Calculated properties

| Compound | Symmetry | System | Theory | Maximum PF/τ at 300 K [×10¹⁰ W/(m K² s)] | Maximum PF/τ at 600 K [×10¹⁰ W/(m K² s)] | Maximum PF/τ at 900 K [×10¹⁰ W/(m K² s)] |
|---|---|---|---|---|---|---|
| M'-type TaLuO$_{4}$ | - | electron transport | r2SCAN + SOC | 12 | 23 | 27 |
| CdCN$_{3}$H$_{6}$Br$_{3}$ | C2/c | electron transport | r2SCAN + SOC | 2.8 | 7.5 | 13 |